ZrZnAgCuSe4 (C2)
functional: PET-OMat-S (machine-learned potential)
average volume per atom: 25 Å³ per atom

WTi2B2, (100)-oriented film, ≈9-Å-thick layer, indices in the ordered crystal's lattice basis
functional: optB86b-vdW
workfunction: 4.1 eV

Pd3Te4 (C2/m)
functional: DFT (PBEsol)
mean density of states in a window of roughly ±0.4 eV centred on E_F: 0.498 states/eV per atom

Sn4AuPt2 (R-3m), (0001) surface, 9.2 Å slab
functional: r2SCAN meta-GGA
workfunction: 4.1 eV

ZnCu2Au (I-4m2), (100) surface, 3.8 Å slab
functional: r2SCAN+rVV10
workfunction: 4.7 eV

Ni2Pt2CoMn (P2/m), (001) surface, 12.7 Å slab
functional: HSE06 hybrid DFT
mean density of states in a window of roughly ±0.2 eV centred on E_F: 0.221 states/eV per atom
spin polarization near E_F: -15.71 %
max. atomic spin moment m_s: 4.006 μ_B

ZnRb2AsH (P21/m)
functional: PET-OMat-S (machine-learned potential)
incompressibility: 17 GPa

Pt2Hf2Se3Te5 (Cm), Sb_Te (site 4 of 5), Sb doping level: 10%
functional: MS-PBEl
mean density of states in a window of roughly ±0.4 eV centred on E_F: 0.228 states/eV per atom

SnGeIn4Se8 (R3m), V_Se^0 (next to 1 Ge, 2 In and 1 Sn), supercell size: 28 atoms, reference: pure elements
functional: PET-MAD-S 1.6 (machine-learned potential)
energy of formation: 1.1 eV

SnCuAu2 (R3m), Li_Au (10-fold site), substituted fraction x = 1/16
functional: HSE06 hybrid DFT
mean density of states in a window of roughly ±0.4 eV centred on E_F: 0.247 states/eV per atom

CoFe2Mn (P-6m2), (11-20) surface, 4.9 Å slab
functional: HSE06 hybrid DFT
mean density of states in a window of roughly ±0.2 eV centred on E_F: 0.277 states/eV per atom
spin polarization near E_F: 4.97 %
max. atomic spin moment m_s: 4.169 μ_B

In2Ga2PSb3 (R-3m)
functional: r2SCAN+SOC
mean density of states in a window of roughly ±0.4 eV centred on E_F: 0.459 states/eV per atom

In2CuAsSe2 (I-4m2), (100) surface, 6.3 Å slab
functional: AM05
computed band gap: 0.0 eV

ZnCuAuRh (F-43m), (110) surface, 6.4 Å slab
functional: DFT (PBEsol)
E_surf: 1.6 J/m^2

La4BiAs2Te (P2/m)
functional: OFR2
computed band gap: 0.0 eV

CaSnO3, (110) film, about 12 Å thick (on the ordered crystal's own axes), with Pb for the outermost Ca
functional: MS1
electron affinity: 3.6 eV

PdBaP (P-6m2), (11-20) surface, 6.2 Å slab
functional: r2SCAN meta-GGA
workfunction: 2.8 eV

NbRb3Se3Te (Cmc21)
functional: r2SCAN meta-GGA
average volume per atom: 38 Å³ per atom

Cr2GaC MAX phase (P63/mmc), Au substituting for Ga, 1 in 8
functional: DFT-LDA
mean density of states in a window of roughly ±0.4 eV centred on E_F: 0.876 states/eV per atom
total magnetic moment per cell: 0.002 μ_B
max. atomic spin moment m_s: 0.015 μ_B

Mo3RbS3 (P63/m), Cs_Rb, substituted fraction x = 1/4
functional: HSE12s
remark: doubtful: the cell isn't fully relaxed
computed gap between the highest occupied and lowest unoccupied levels: 0.066 eV

MnV2Br6 (C2/m), two-dimensional (2D) nanosheet, number of layers: 1
functional: optB86b-vdW
remark: not the ground state
max. atomic spin moment m_s: 4.405 μ_B

InMnI3 (C2/m)
functional: BEEF-vdW
remark: not the ground state
max. atomic spin moment m_s: 4.278 μ_B

Zn2Au2LaMg (C2/m)
functional: HSE06 hybrid DFT
average volume per atom: 21 Å³ per atom

MoWCr2C4 (Pmm2), Mn_Cr (site 2 of 2), substituted fraction x = 1/8
functional: BEEF-vdW
mean density of states in a window of roughly ±0.4 eV centred on E_F: 0.300 states/eV per atom

2H beta-CuCNS, Al_Cu, substituted fraction x = 1/18
functional: r2SCAN meta-GGA
a: 3.777 angstrom
unit-cell parameter c: 10.95 angstrom
mean dopant–nearest-neighbour distance: 1.819 angstrom
ΔV_atom/V_atom: -0.250 %

Cu5Rh2 (C2/c), (100) surface, 11.4 Å slab
functional: DFT-LDA
mean density of states in a window of roughly ±0.2 eV centred on E_F: 1.143 states/eV per atom

CaTiSb2 (R-3m), Ga substituting for Ti, 1 in 7
functional: DFT (PBEsol)
mean density of states in a window of roughly ±0.4 eV centred on E_F: 0.468 states/eV per atom

WCa3N3 (P63/m)
functional: DFT (PBEsol)
mean density of states in a window of roughly ±0.4 eV centred on E_F: 0.513 states/eV per atom
isotropic shear modulus μ (Hill approximation): 34.47 GPa
Hill-averaged Young's modulus: 88.95 GPa
single-crystal elastic constant C11: 103.3 GPa
single-crystal elastic constant C12: 55.67 GPa
single-crystal elastic constant C13: 45.79 GPa

Cu2CoSc3 (Cmmm)
functional: MACE-MPA-0 (machine-learned potential)
isotropic shear modulus μ (Hill approximation): 44.97 GPa
Hill-averaged Young's modulus: 116.0 GPa
VRH Poisson's ratio: 0.289

EuZn2Sn2 (P4/nmm), (100) surface, 4.5 Å film
functional: DFT (PBEsol)
remark: doubtful
mean density of states in a window of roughly ±0.2 eV centred on E_F: 1.034 states/eV per atom
spin polarization near E_F: 55.23 %

SnCdPb2Se4 (R3m), (11-20) surface, 8.4 Å slab
functional: SG4
electron affinity: 3.5 eV

Ir5Mo4V (P4/mmm), (101) surface, 10.8 Å slab
functional: DFT (PBEsol)
workfunction: 4.5 eV